{"formula": "Co₃PtCu₅", "sg": "#42", "xc": "MACE-MPA-0 (machine-learned potential)", "average volume per atom [A^3/atom]": 12.1}
{"formula": "A15 Nb₃Si", "sg": "#223", "case": "substitutional Ca on the Nb site (Ca_Nb), 1 in every 24 substituted", "xc": "r²SCAN", "D(E) averaged from about 0.4 eV below to about 0.4 eV above EF [states/eV per atom]": 0.915}
{"formula": "zinc tin diphosphide", "sg": "#43", "xc": "M06-SX", "calculated band gap [eV]": 1.88, "experiment": "ZnSnP2 (I-42d): band gap 1.62 eV"}
{"formula": "Sr₂Au₃Ag", "sg": "#8", "xc": "r²SCAN", "D(E) averaged from about 0.4 eV below to about 0.4 eV above EF [states/eV per atom]": 0.308}
{"formula": "SbH₄I", "sg": "#129", "xc": "vdW-DF3-opt1", "heat of formation [eV atom⁻¹]": 0.07}
{"formula": "La₄AgAl", "sg": "#123", "case": "(110) slab, film thickness 8.2 Å", "xc": "r²SCAN", "D(E) averaged from about 0.2 eV below to about 0.2 eV above EF [states/eV per atom]": 1.225}
{"formula": "Fe₂Ru₃CoAl₆", "sg": "#38", "xc": "r²SCAN", "magnetic moment [μ_B/atom]": 0.30}
{"formula": "Hf₃S₅Te", "sg": "#157", "case": "nanosheet, 1 monolayer", "xc": "mBEEF", "orientationally averaged effective hole mass (harmonic average) [m_0]": 0.287}